| formula | space group | system | method | remark | result | expt. |
|---|---|---|---|---|---|---|
| strontium pyrotantalate | Cmcm | at 15 GPa | PBEsol | without LO-TO splitting | top zone-centre optical mode 954 cm-1 | - |
| Ge2TiV2W | P4mm | - | HSE06 | - | electronic density of states near the Fermi level (within about 0.2 eV) 0.447 states/eV per atom | - |
| Au2CrIr | P4/mmm | - | PBEsol | - | theoretical bandgap energy 0.00 eV | - |
| Al6Nb2Pt3Ta | Cmmm | - | PBEsol | - | formation energy from the elements -0.62 eV atom⁻¹ | - |
| Mg4CdSSe4 | Imm2 | - | DD-RSH-CAM | - | theoretical min. direct gap 3.956 eV | - |
| Ge2Pt2Rh | P-3m1 | - | PBEsol | - | softest optical mode frequency at q = 0 (negative if unstable) 36.49 cm-1 | - |
| barium nickelate | P63mc | [11-20] axis strained uniaxially by -1.5% | optB88-vdW | doubtful | theoretical min. direct gap 1.117 eV | - |
| K2O5S2 | P21/m | biaxial ε∥ = -2.25%, (001) plane | HSE06 | - | theoretical bandgap energy 4.91 eV | - |
| Ba2ScZrO6 | Fm-3m | - | r2SCAN | - | mass density 5.700 g/cm3; average nearest-neighbor distance ⟨dNN⟩ 2.269 Å; cell parameter a 8.390 Å; mean Zr-site bond distance (CN = 6) 2.093 Å | - |
| silica | P21/c | biaxial ε∥ = -2.4%, (001) plane | r2SCAN | - | theoretical bandgap energy 6.42 eV | unstrained SiO2 (phase not stated): band gap 9.0 eV (300 K) |
| TiSn3O8 | Immm | - | r²SCAN+D3(BJ) | - | average volume per atom 11.6 Å³ per atom | - |
| BCIn2Ir2Ni4 | I4/mmm | - | r²SCAN+rVV10 | - | theoretical bandgap energy 0.00 eV | - |